Boltzmann equation in r²SCAN+rVV10 run on hexagonal InN, temperature: 300, grain: 20 (remark: without scattering by electrons) finished: average lattice thermal conductivity at 300 K from the Boltzmann transport equation with r2SCAN = 117.74 W/m·K, worst-direction phonon thermal conductivity kph at 300 K (Boltzmann transport, r2SCAN) = 113.36 W/m·K, ratio of largest to smallest principal lattice thermal conductivity at 300 K from the phonon Boltzmann equation at the r²SCAN level = 1.12, direction-averaged lattice thermal conductivity κL for 20 nm grains at 300 K from dispersion-corrected r2SCAN = 13.28 W/m·K; vs experimental value: thermal conductivity 1.2 W/(cm K)
Boltzmann equation in r²SCAN run on spinel MgCo₂O₄, temperature: 300 finished: average lattice thermal conductivity at 300 K from the Boltzmann transport equation with r2SCAN = 64.18 W/m·K, worst-direction phonon thermal conductivity kph at 300 K (Boltzmann transport, r2SCAN) = 64.18 W/m·K, ratio of largest to smallest principal lattice thermal conductivity at 300 K from the phonon Boltzmann equation at the r²SCAN level = 1.00, r2SCAN BTE mode-averaged phonon linewidth normalized by frequency at 300 K = 0.39 %, proportion of κL due to wave-like phonon tunnelling at 300 K (Boltzmann equation, r2SCAN) = 1.68 %
Boltzmann equation in r²SCAN run on PdSi₁₂As₆ in R-3, no. 148, temperature: 300 finished: average lattice thermal conductivity at 300 K from the Boltzmann transport equation with r2SCAN = 2.47 W/m·K, κ_lat along the lowest-conductivity axis (T = 300 K, r²SCAN) = 0.38 W/m·K, lattice thermal conductivity anisotropy κ_max/κ_min at 300 K (r2SCAN) = 9.2, mean fractional phonon linewidth ⟨Γ/ω⟩ at T = 300 K from r²SCAN = 3.7 %, proportion of κL due to wave-like phonon tunnelling at 300 K (Boltzmann equation, r2SCAN) = 15.44 %
Boltzmann equation in r²SCAN run on MgW₆O₁₂ in R3, no. 146, temperature: 300 finished: average lattice thermal conductivity at 300 K from the Boltzmann transport equation with r2SCAN = 10.71 W/m·K, worst-direction phonon thermal conductivity kph at 300 K (Boltzmann transport, r2SCAN) = 8.46 W/m·K, ratio of largest to smallest principal lattice thermal conductivity at 300 K from the phonon Boltzmann equation at the r²SCAN level = 1.80, r2SCAN BTE mode-averaged phonon linewidth normalized by frequency at 300 K = 1.12 %, proportion of κL due to wave-like phonon tunnelling at 300 K (Boltzmann equation, r2SCAN) = 1.54 %
Boltzmann equation in r²SCAN run on NiGe2O6 in P42/mnm, temperature: 300 finished: average lattice thermal conductivity at 300 K from the Boltzmann transport equation with r2SCAN = 35.69 W/m·K, worst-direction phonon thermal conductivity kph at 300 K (Boltzmann transport, r2SCAN) = 31.60 W/m·K, ratio of largest to smallest principal lattice thermal conductivity at 300 K from the phonon Boltzmann equation at the r²SCAN level = 1.39, r2SCAN BTE mode-averaged phonon linewidth normalized by frequency at 300 K = 0.73 %, proportion of κL due to wave-like phonon tunnelling at 300 K (Boltzmann equation, r2SCAN) = 1.40 %
Boltzmann equation in r²SCAN run on K3In3Ge12Si8 in Pm-3n, temperature: 300 finished: average lattice thermal conductivity at 300 K from the Boltzmann transport equation with r2SCAN = 4.37 W/m·K, worst-direction phonon thermal conductivity kph at 300 K (Boltzmann transport, r2SCAN) = 4.37 W/m·K, ratio of largest to smallest principal lattice thermal conductivity at 300 K from the phonon Boltzmann equation at the r²SCAN level = 1.00, mean fractional phonon linewidth ⟨Γ/ω⟩ at T = 300 K from r²SCAN = 1.1 %, proportion of κL due to wave-like phonon tunnelling at 300 K (Boltzmann equation, r2SCAN) = 4.84 %
Boltzmann equation in r²SCAN run on AgGaTeS in Pna21, temperature: 300 finished: average lattice thermal conductivity at 300 K from the Boltzmann transport equation with r2SCAN = 1.00 W/m·K, worst-direction phonon thermal conductivity kph at 300 K (Boltzmann transport, r2SCAN) = 0.85 W/m·K, ratio of largest to smallest principal lattice thermal conductivity at 300 K from the phonon Boltzmann equation at the r²SCAN level = 1.43, r2SCAN BTE mode-averaged phonon linewidth normalized by frequency at 300 K = 4.22 %, proportion of κL due to wave-like phonon tunnelling at 300 K (Boltzmann equation, r2SCAN) = 10.56 %
Boltzmann equation in r²SCAN run on LaAlTeO₆ in P312, no. 149, temperature: 300 finished: average lattice thermal conductivity at 300 K from the Boltzmann transport equation with r2SCAN = 8.29 W/m·K, κ_lat along the lowest-conductivity axis (T = 300 K, r²SCAN) = 7.24 W/m·K, lattice thermal conductivity anisotropy κ_max/κ_min at 300 K (r2SCAN) = 1.2, mean fractional phonon linewidth ⟨Γ/ω⟩ at T = 300 K from r²SCAN = 1.1 %, proportion of κL due to wave-like phonon tunnelling at 300 K (Boltzmann equation, r2SCAN) = 2.22 %